Crystal	Symmetry	Theory	Volume [Å³ per atom]
CsScSeTe	R3m, No. 160	PBEsol	31.3